Calculated properties

formula & system & method & remark & sphere-projected s population difference for the same atom (defective minus defect-free) \\
\hline
amorphous In-Zn mixed oxide with a molar In-to-Zn ratio of 2:1 & In atom (with a share of the trapped electrons; neighbours O at 2.12, 2.16, 2.24 and 2.26 Å; nearest metal In at 2.92 Å; 2.81 Å from the defect) at interstitial H (charge -1; as a hydroxyl; nearest metals Zn at 2.5 Å, Zn at 2.6 Å, Zn at 2.6 Å, In at 2.7 Å and In at 2.8 Å) & r2SCAN & a learned potential made the glass; it may ionize in a larger cell; metals trap two of the electrons, and in HSE06 such forms are almost never as stable as charge +1 & 0.12 \\
non-crystalline In–Ga–Zn oxide with [In]:[Ga]:[Zn] = 1:3:2 & Ga atom (with a share of the trapped electrons; neighbours O at 1.83, 2.02 and 2.05 Å; nearest metal Zn at 2.37 Å; 1.56 Å from the defect) at an O vacancy holding one H (charge -1; as H on metal; the missing O was bonded to 2 Ga and 1 Zn; nearest metals Ga at 1.6 Å, Zn at 1.7 Å, Ga at 1.9 Å, Ga at 2.9 Å and Zn at 3.4 Å) & r2SCAN & a learned potential made the glass; it may ionize in a larger cell; metals trap two of the electrons, and in HSE06 such forms are almost never as stable as charge +1 & 0.16 \\
amorphous In-Ga-Zn oxide (In:Ga:Zn = 2:3:1) & In atom (with a share of the trapped electrons; neighbours O at 2.13, 2.15, 2.18 and 2.20 Å; nearest metal In at 2.77 Å; 2.04 Å from the defect) at an O vacancy with one H 2.6 Å away (charge -1; as H on metal; the missing O was bonded to 3 In; the metals nearest to the vacant site are In at 1.5 Å, In at 2.0 Å, In at 2.3 Å, Ga at 3.1 Å and Zn at 3.2 Å) & r2SCAN & a learned potential made the glass; metals trap two of the electrons, and in HSE06 such forms are almost never as stable as charge +1 & 0.10 \\
amorphous In-Ga oxide (In:Ga = 2:1) & In atom (with a share of the trapped electrons; neighbours O at 2.18, 2.22, 2.37, 2.38 and 2.52 Å; nearest metal Ga at 2.72 Å; 3.42 Å from the defect) at an O vacancy holding one H (charge -1; as H on metal; the missing O was bonded to 2 In and 1 Ga; nearest metals Ga at 1.9 Å, In at 2.1 Å, In at 2.3 Å, In at 3.2 Å and Ga at 3.3 Å) & r2SCAN & a learned potential made the glass; metals trap two of the electrons, and in HSE06 such forms are almost never as stable as charge +1 & 0.13 \\
non-crystalline In–Ga–Zn oxide with [In]:[Ga]:[Zn] = 1:3:6 & Zn atom (with a share of the trapped electrons; neighbours O at 1.93 and 1.98 Å; nearest metal Zn at 2.47 Å; 1.63 Å from the defect) at an O vacancy with one H 4.2 Å away (charge -1; as H on metal; the missing O was bonded to 1 Ga and 3 Zn; the metals nearest to the vacant site are Zn at 1.4 Å, Zn at 1.4 Å, Zn at 1.6 Å, Zn at 3.4 Å and Zn at 3.4 Å) & r2SCAN & a learned potential made the glass; metals trap two of the electrons, and in HSE06 such forms are almost never as stable as charge +1 & 0.10 \\
amorphous In-Zn mixed oxide with a molar In-to-Zn ratio of 1:2 & Zn atom (with a share of the trapped electrons; neighbours O at 1.92, 1.98 and 2.10 Å; nearest metal Zn at 2.39 Å; 1.83 Å from the defect) at an O vacancy (charge 0; the missing O was bonded to 1 In and 3 Zn; nearest metals Zn at 1.7 Å, Zn at 1.8 Å, In at 2.2 Å, Zn at 2.7 Å and In at 3.0 Å) & r2SCAN & a learned potential made the glass; it may ionize in a larger cell; includes a lasting rearrangement of the glass & 0.07 \\
amorphous In-Ga-Zn oxide (In:Ga:Zn = 3:1:1) & Ga atom (with a share of the trapped electrons; neighbours O at 1.82, 1.87 and 1.94 Å; nearest metal In at 2.59 Å; 2.11 Å from the defect) at an O vacancy holding one H (charge -1; as H on metal; the missing O was bonded to 2 In, 1 Ga and 1 Zn; nearest metals Zn at 2.0 Å, Ga at 2.1 Å, In at 2.3 Å, In at 2.5 Å and In at 3.2 Å) & r2SCAN & a learned potential made the glass; it may ionize in a larger cell; metals trap two of the electrons, and in HSE06 such forms are almost never as stable as charge +1 & 0.08 \\
amorphous In-Zn mixed oxide with a molar In-to-Zn ratio of 1:1 & Zn atom (with a share of the trapped electrons; neighbours O at 1.95, 1.98 and 2.06 Å; nearest metal In at 2.75 Å; 2.77 Å from the defect) at interstitial H (charge -1; as a hydroxyl; nearest metals Zn at 2.4 Å, Zn at 2.5 Å, Zn at 2.8 Å, Zn at 2.8 Å and Zn at 2.8 Å) & r2SCAN & a learned potential made the glass; it may ionize in a larger cell; metals trap two of the electrons, and in HSE06 such forms are almost never as stable as charge +1 & 0.05 \\
amorphous Ga-Zn mixed oxide with a molar Ga-to-Zn ratio of 1:2 & Zn atom (with a share of the trapped electrons; neighbours O at 2.01, 2.02, 2.10 and 2.45 Å; nearest metal Zn at 2.61 Å; 1.61 Å from the defect) at an O vacancy (charge 0; the missing O was bonded to 4 Zn; nearest metals Zn at 1.5 Å, Zn at 1.6 Å, Zn at 1.9 Å, Zn at 2.2 Å and Zn at 3.1 Å) & r2SCAN & a learned potential made the glass & 0.06 \\
amorphous Ga-Zn mixed oxide with a molar Ga-to-Zn ratio of 5:1 & Zn atom (with a share of the trapped electrons; neighbours O at 1.94, 2.05 and 2.31 Å; nearest metal Ga at 2.49 Å; 3.03 Å from the defect) at interstitial H (charge -1; as a hydroxyl; nearest metals Ga at 2.4 Å, Ga at 2.5 Å, Ga at 2.5 Å, Ga at 2.6 Å and Zn at 2.6 Å) & r2SCAN & a learned potential made the glass; metals trap two of the electrons; includes a lasting rearrangement of the glass & 0.09 \\
non-crystalline In–Ga–Zn oxide with [In]:[Ga]:[Zn] = 4:1:1 & In atom (with a share of the trapped electrons; neighbours O at 2.07, 2.22, 2.26 and 2.28 Å; nearest metal In at 2.83 Å; 1.9 Å from the defect) at an O vacancy holding one H (charge -1; as H on metal; the missing O was bonded to 3 In and 1 Zn; nearest metals In at 1.9 Å, Zn at 2.2 Å, In at 2.3 Å, In at 2.5 Å and Ga at 3.2 Å) & r2SCAN & a learned potential made the glass; it may ionize in a larger cell; metals trap two of the electrons, and in HSE06 such forms are almost never as stable as charge +1 & 0.14 \\
non-crystalline In–Ga–Zn oxide with [In]:[Ga]:[Zn] = 3:2:1 & In atom (with a share of the trapped electrons; neighbours O at 2.18, 2.18, 2.19 and 2.37 Å; nearest metal Ga at 2.68 Å; 1.85 Å from the defect) at an O vacancy holding one H (charge -1; as H on metal; the missing O was bonded to 1 In, 2 Ga and 1 Zn; nearest metals Ga at 1.8 Å, In at 1.9 Å, Ga at 2.3 Å, Zn at 2.3 Å and Ga at 3.5 Å) & r2SCAN & a learned potential made the glass; metals trap two of the electrons, and in HSE06 such forms are almost never as stable as charge +1 & 0.13 \\
amorphous In-Zn mixed oxide with a molar In-to-Zn ratio of 5:1 & In atom (with a share of the trapped electrons; neighbours O at 2.13, 2.14 and 2.15 Å; nearest metal Zn at 2.65 Å; 4.02 Å from the defect) at interstitial H (charge -1; as a hydroxyl; nearest metals In at 2.5 Å, In at 2.6 Å, In at 2.6 Å, In at 2.8 Å and In at 2.9 Å) & r2SCAN & a learned potential made the glass; it may ionize in a larger cell; metals trap two of the electrons, and in HSE06 such forms are almost never as stable as charge +1 & 0.18 \\
amorphous InGaZnO4 (cooled at 3 K/ps) & Ga atom (with a share of the trapped electrons; neighbours O at 1.88, 1.93 and 1.94 Å; nearest metal Zn at 2.40 Å; 1.53 Å from the defect) at an O vacancy with one H 3.6 Å away (charge -1; as H on metal; the missing O was bonded to 2 In and 1 Zn; the metals nearest to the vacant site are Zn at 1.4 Å, Ga at 1.5 Å, In at 2.4 Å, Zn at 2.9 Å and Zn at 3.5 Å) & r2SCAN & a learned potential made the glass; metals trap two of the electrons, and in HSE06 such forms are almost never as stable as charge +1 & 0.12 \\
amorphous Ga-Zn mixed oxide with a molar Ga-to-Zn ratio of 1:1 & Ga atom (with a share of the trapped electrons; neighbours O at 1.84 and 1.84 Å; H at 1.79 Å; nearest metal Ga at 2.31 Å; 1.44 Å from the defect) at an O vacancy holding one H (charge -1; as H on metal; the missing O was bonded to 2 Ga and 1 Zn; nearest metals Ga at 1.4 Å, Ga at 2.0 Å, Zn at 2.0 Å, Ga at 3.3 Å and Ga at 3.5 Å) & r2SCAN & a learned potential made the glass; metals trap two of the electrons; includes a lasting rearrangement of the glass & 0.12 \\
amorphous In-Ga-Zn oxide (In:Ga:Zn = 2:1:1) & In atom (with a share of the trapped electrons; neighbours O at 2.19, 2.20 and 2.26 Å; nearest metal Zn at 2.61 Å; 2.71 Å from the defect) at interstitial H (charge -1; as a hydroxyl; nearest metals Ga at 2.4 Å, In at 2.5 Å, Ga at 2.7 Å, Zn at 2.7 Å and In at 2.7 Å) & r2SCAN & a learned potential made the glass; metals trap two of the electrons, and in HSE06 such forms are almost never as stable as charge +1; includes a lasting rearrangement of the glass & 0.21 \\
amorphous In-Ga mixed oxide with a molar In-to-Ga ratio of 1:5 & Ga atom (with a share of the trapped electrons; neighbours O at 1.84, 1.86 and 1.92 Å; nearest metal Ga at 2.42 Å; 2.21 Å from the defect) at an O vacancy (charge 0; the missing O was bonded to 3 Ga; nearest metals Ga at 1.7 Å, Ga at 2.2 Å, Ga at 2.2 Å, Ga at 3.4 Å and Ga at 3.5 Å) & r2SCAN & a learned potential made the glass; includes a lasting rearrangement of the glass & 0.16 \\